Simulation summary

We ran ωB97X-D3(BJ) on the WBr5 + N2H4 → W(NH2NH)Br4 + HBr TS (protolysis, gas phase) (doublet PES) and found that its magnitude of the imaginary frequency is 1077 cm-1, its total Hirshfeld charge on the first reactant's atoms is -0.34 e and its net spin population on the first reactant's atoms is 0.99. When the transition state of the gas-phase ligand exchange TaH3Cp2 + Al(CH3)3 → TaH3(CH3)Cp + Al(CH3)2Cp (on the singlet potential energy surface) is calculated with ωB97X-D3(BJ), the magnitude of the imaginary frequency is 116 cm-1, the Ta-Al distance (additional bond between the two reactants) is 2.73 Å, the Ta-Al Mayer bond order (additional bond between the two reactants) is 0.35, the H-Al distance (additional bond between the two reactants) is 1.72 Å, the H-Al Mayer bond order (additional bond between the two reactants) is 0.40 and the total Hirshfeld charge on the first reactant's atoms is 0.12 e. We ran ωB97X-D3(BJ) on the saddle point for gas-phase formation of CH3SiH(CH3)SiF2CH3 from SiH(CH3)3 and SiF2 by insertion (on the singlet potential energy surface) and found that its magnitude of the imaginary frequency is 413 cm-1 and its total Hirshfeld charge on the first reactant's atoms is 0.11 e. When the transition state of the gas-phase oxidative addition Rh(hfac)(CO)2 + HCl → RhH(hfac)Cl(CO)2 (singlet path; hfac: hexafluoroacetylacetonate) is calculated with ωB97X-D3(BJ), the magnitude of the imaginary frequency is 783 cm-1 and the total Hirshfeld charge on the first reactant's atoms is 0.12 e. When the transition state of the gas-phase reaction MoH2Cp2 + Si(NH2)4 → MoH2(NH2)Cp + Si(NH2)3(cyclo[CHCHCHCHCH]) (singlet path; second reactant: a molecular model of an amino group; surface modeled: silicon nitride) is calculated with ωB97X-D3(BJ) (remark: another of the model's groups binds in the highest saddle, which may lie too low), the magnitude of the imaginary frequency is 92 cm-1, the Mo-N distance (additional bond between the two reactants) is 2.21 Å, the Mo-N Mayer bond order (additional bond between the two reactants) is 0.55 and the total Hirshfeld charge on the first reactant's atoms is -0.04 e.